6H-SiC (P6₃mc, hexagonal), relaxed from P63mc by GFN1-xTB (tight binding) → energy relative to the P3m1 phase 2.00 meV/atom